Simulation summary

formula & symmetry & case & functional & remark & electron effective mass [m₀] & experimental value \\
\hline
GaBPSb & P3m1 & - & LAK & - & 0.38 & - \\
RbN3 & P4/mmm & - & SCAN & - & 0.63 & - \\
Li4H3I & Pm-3m & - & DFT-PBEsol & - & 0.61 & - \\
B$_{2}$InN$_{2}$P & No. 156 & - & DFT-r2SCAN & - & 0.23 & - \\
HAlO2 & Pmn21 & +3% biaxial strain in the (001) plane & DFT-PBEsol & - & 0.38 & - \\
Al$_{2}$SSe & No. 160 & - & DFT (LDA) & - & 0.42 & - \\
InN$_{2}$Sc & No. 160 & - & optB86b-vdW & - & 0.21 & - \\
Al$_{3}$As$_{2}$P & No. 119 & - & DFT (LDA) & doubtful & 0.31 & - \\
zinc-blende InP & F-43m & +1% biaxial strain in the (111) plane & DFT-r2SCAN & - & 0.07 & unstrained InP (zincblende, F-43m): electron mass 0.077 m_e (300 K) \\
zinc-blende CdS & F-43m & - & DFT-PBEsol & - & 0.11 & CdS (P63mc): electron mass 0.2 m_e (300 K) \\
HfPtSi & No. 216 & +2.4% (001) biaxial strain, out-of-plane dimension fixed & AM05+SOC & doubtful & 1.12 & - \\
CaZnSbF & P4/nmm & - & DFT-PBEsol & doubtful: the gap is so narrow that the bands may be inverted & 0.18 & - \\
KTaO3 & Pm-3m & - & RPBE & - & 0.41 & electron mass 0.8 m_e (perovskite, density-of-states, Seebeck coefficient) \\
α-N$_{2}$SZr$_{2}$ & - & +2% (0001) biaxial strain, out-of-plane dimension fixed & WC & - & 0.44 & - \\
Al$_{3}$NP$_{2}$ & No. 36 & - & PBEsol+D3(BJ) & doubtful & 0.35 & - \\
CaO$_{4}$W & No. 88 & - & DFT-PBEsol & - & 3.42 & - \\
CdO$_{3}$Sn & No. 148 & using the CdTiO$_{3}$ cell parameters & DFT-PBEsol & - & 0.21 & - \\
MgZnTe2 & P-4m2 & +1% biaxial strain in the (001) plane & DFT-PBEsol & - & 0.13 & - \\
LaO$_{3}$Sc & No. 187 & - & vdW-DF-C09 & - & 0.51 & - \\
Br$_{4}$K$_{2}$Pt & No. 123 & (001) plane strained biaxially by +1% & DFT-PBEsol & - & 0.70 & - \\
tetragonal perovskite O$_{3}$PbTi & - & 15 GPa & DFT-PBE & doubtful & 0.68 & - \\
MgHgS2 & P-4m2 & -1% uniaxial strain along [001] & RPBE+SOC & - & 0.17 & - \\
spinel Mg$_{2}$O$_{4}$Si & - & - & RPBE & - & 0.37 & - \\
TeZn & No. 216 & 1 GPa & DFT (LDA) & - & 0.09 & TeZn (F-43m) at ambient pressure: electron mass 0.124 m_e \\